Formula; Symmetry; Functional; Result
La6Ir2AsSe3; No. 12; r2SCAN+rVV10; "states at the Fermi level per eV per atom of its element (La 5d) 0.54; states at the Fermi level per eV per atom of its element (La 4f) 0.056; states at the Fermi level per eV per atom of its element (Ir 5d) 0.067; states at the Fermi level per eV per atom of its element (As 4s) 0.002; states at the Fermi level per eV per atom of its element (As 4p) 0.043; states at the Fermi level per eV per atom of its element (Se 4p) 0.095"
V3CrFe2; No. 123; r²SCAN; "field gradient Vzz (Cr) 1.96 ×10²¹ V/m²; field gradient's asymmetry (Cr) 0.00; quadrupole coupling size (Cr) 7.09 MHz; highest NQR line (Cr) 3.55 MHz; field gradient Vzz (Fe) -1.02 ×10²¹ V/m²; field gradient's asymmetry (Fe) 0.00"
Sr2Zn2Ge; C2/m; r²SCAN; "interband ε2 (3 eV) 9.2; interband ε2 (5 eV) 4.3"
BaSn2O3; No. 15; r²SCAN; "bulk over shear modulus 2.37; longitudinal sound speed 3.49 km/s; transverse sound speed 1.81 km/s; mean sound speed 2.03 km/s; Debye temperature 219 K; minimum lattice thermal conductivity 0.52 W/(m K)"
RbK3(SeO3)2; No. 147; r²SCAN; mean electron effective mass 1.50 electron masses
La2Ir3AgSn4; No. 115; r²SCAN; states at Fermi level with spin-orbit coupling 0.54 per eV per atom
V3O3(PO4)2; No. 14; HSE06; sizes of the largest moments within atomic spheres (V) 0.81 μB
InSn3I8; No. 166; r2SCAN+rVV10; "electrons per atom (filled shells, I 5p) 5.2; band centre from the Fermi level (filled shells, I 5p) -2.95 eV"